Ba2SbBr (R-3m) / AMSET without the carriers' screening of phonons (r2SCAN's bands fitted to HSE06's, with spin-orbit coupling) / fraction of hole scattering due to polar phonons in the pure crystal at 900 K: 95 % / p-type power factor anisotropy at 900 K (AMSET, best-axis peak over worst-axis value at the same doping): 12.4 / AMSET best-axis power factor S²σ at optimal hole doping at 900 K: 2.2 μW/(cm K²) / hole conductivity σp from AMSET (10¹⁹ holes/cm³, 900 K): 1 S/cm / hole mobility at p = 10¹⁹ cm⁻³ and 900 K (AMSET): 1 cm²/Vs
Zn2TeS (Cm) / AMSET without the carriers' screening of phonons (r2SCAN's bands fitted to HSE06's, with spin-orbit coupling) / fraction of hole scattering due to polar phonons in the pure crystal at 900 K: 88 % / p-type power factor anisotropy at 900 K (AMSET, best-axis peak over worst-axis value at the same doping): 23.2 / AMSET best-axis power factor S²σ at optimal hole doping at 900 K: 33.1 μW/(cm K²) / hole conductivity σp from AMSET (10¹⁹ holes/cm³, 900 K): 16 S/cm / hole mobility at p = 10¹⁹ cm⁻³ and 900 K (AMSET): 10 cm²/Vs
Cu2InAlSeS3 (P1) / AMSET without the carriers' screening of phonons (r2SCAN's bands fitted to HSE06's, with spin-orbit coupling) / fraction of hole scattering due to polar phonons in the pure crystal at 900 K: 95 % / p-type power factor anisotropy at 900 K (AMSET, best-axis peak over worst-axis value at the same doping): 1.1 / AMSET best-axis power factor S²σ at optimal hole doping at 900 K: 21.1 μW/(cm K²) / hole conductivity σp from AMSET (10¹⁹ holes/cm³, 900 K): 8 S/cm / hole mobility at p = 10¹⁹ cm⁻³ and 900 K (AMSET): 5 cm²/Vs
Mg2ZnBN3 (P6_3/mmc) / AMSET without the carriers' screening of phonons (r2SCAN's bands fitted to HSE06's, with spin-orbit coupling) / fraction of hole scattering due to polar phonons in the pure crystal at 900 K: 96 % / p-type power factor anisotropy at 900 K (AMSET, best-axis peak over worst-axis value at the same doping): 1000 / AMSET best-axis power factor S²σ at optimal hole doping at 900 K: 13.2 μW/(cm K²) / hole conductivity σp from AMSET (10¹⁹ holes/cm³, 900 K): 7 S/cm / hole mobility at p = 10¹⁹ cm⁻³ and 900 K (AMSET): 5 cm²/Vs
KBaSb (P-62m) / AMSET without the carriers' screening of phonons (r2SCAN's bands fitted to HSE06's, with spin-orbit coupling) / fraction of hole scattering due to polar phonons in the pure crystal at 900 K: 93 % / p-type power factor anisotropy at 900 K (AMSET, best-axis peak over worst-axis value at the same doping): 25.1 / AMSET best-axis power factor S²σ at optimal hole doping at 900 K: 5.5 μW/(cm K²) / hole conductivity σp from AMSET (10¹⁹ holes/cm³, 900 K): 3 S/cm / hole mobility at p = 10¹⁹ cm⁻³ and 900 K (AMSET): 2 cm²/Vs